First-principles data

Crystal & Case & Theory & Remark & Result \\
\hline
clean (100) surface of silicon with p(2×2) ordering of buckled dimers & C atom (bonded to F and 2 C, and to Si of the surface; one of 2 alike) of intact adsorbed hexafluorobutadiene, adsorption density 0.85 nm⁻² & HSE06 ΔSCF on r2SCAN+rVV10 geometries & not checked against measurements & core-level C 1s binding-energy shift (relative to C bonded to 2 C and F in gaseous C4F6) -3.08 eV \\
dried amorphous SiO2, with strained, exposed Si and 1.4 free OH per nm² & C atom (in C5H7O2; bonded to O and 2 C; one of 2 alike) of reacted acetylacetone (enol) (split into C5H7O2 (on Si) and H (on O)), coverage 0.69 per nm² & HSE06 ΔSCF on r2SCAN+rVV10 geometries & not checked against measurements; one small patch, and a learned potential made the glass; the surface is metastable, as it has a lower form; other products may be lower; less sure, as electrons probably drifted into a level that the hole pulls down & ΔE_b(C 1s) relative to the C site in an isolated Hacac molecule bonded to O and 2 C (non-H neighbors at 1.25, 1.43 and 1.50 Å) 0.81 eV \\
bare Ru(0001) & C atom (bonded to 2 H, N and C; one of 3 alike) of intact adsorbed NEt3, coverage 0.99 per nm² & PBEsol ΔSCF on r2SCAN+rVV10 geometries & not checked against measurements & core-level C 1s binding-energy shift (relative to C bonded to 2 H, N and C in gaseous NEt3, after adding the adsorbate-free surface's work function) -0.26 eV \\
bare (001) surface of monoclinic HfO2 & C atom (in C2H5S; bonded to 2 H, C and S) of reacted EtSH (split into C2H5S (on Hf) and H (on O)), adsorption density 0.95 nm⁻² & r2SCAN ΔSCF on r2SCAN+rVV10 geometries & not checked against measurements; the surface is metastable, as it has a lower form; other products may be lower & core-level C 1s binding-energy shift (relative to C bonded to 2 H, C and S in gaseous EtSH) -1.14 eV; initial-state part of the C 1s shift (relative to C bonded to 2 H, C and S in gaseous EtSH) 0.30 eV; final-state (screening) part of the C 1s shift (relative to C bonded to 2 H, C and S in gaseous EtSH) -1.44 eV \\
hydroxylated α-Al2O3(0001) (15.3 bridging OH/nm²) & C atom (bonded to H, O and 2 C) of intact adsorbed AlMe2(OiPr), adsorption density 0.73 nm⁻² & PBEsol ΔSCF on r2SCAN+rVV10 geometries & not checked against measurements & shift in carbon 1s binding energy from that of carbon bonded to H, O and 2 C in an isolated AlMe2(OiPr) molecule -1.37 eV \\
Mo(110) slab with a p(2×1) array of O adatoms in threefold-coordinated hollows (½ monolayer) & C atom (bonded to 2 O and C) of intact adsorbed EtCOOH, adsorption density 0.89 nm⁻² & r2SCAN ΔSCF on r2SCAN+rVV10 geometries & not checked against measurements & C 1s core-level shift vs. C bonded to 2 O and C in gaseous propanoic acid (adsorbate-free surface work function added) -2.32 eV; initial-state part of the C 1s shift (relative to C bonded to 2 O and C in gaseous EtCOOH, after adding the adsorbate-free surface's work function) 2.23 eV; final-state (screening) part of the C 1s shift (relative to C bonded to 2 O and C in gaseous EtCOOH, after adding the adsorbate-free surface's work function) -4.55 eV \\
bare monoclinic ZrO2(-111) & C atom (bonded to H and 2 C; one of 5 alike) of intact adsorbed aniline, coverage 0.75 per nm² & PBEsol ΔSCF on r2SCAN+rVV10 geometries & not checked against measurements & core-level C 1s binding-energy shift (relative to C bonded to H and 2 C in gaseous aniline, 1.39 and 1.39 Å from its heavy neighbours) -0.10 eV \\
clean Ir(111) surface & C atom (in CH3; bonded to 3 H, and to 2 Ir of the surface) of reacted BMe3 (split into C2H6B (on Ir) and CH3 (on Ir)), adsorption density 0.98 nm⁻² & RPBE ΔSCF on r2SCAN+rVV10 geometries & not checked against measurements; other products may be lower & core-level C 1s binding-energy shift (relative to C bonded to 3 H and B in gaseous BMe3, after adding the adsorbate-free surface's work function) -0.48 eV \\